Computed values

* monoclinic La3RhGa in C2/m: r2SCAN incompressibility 45 GPa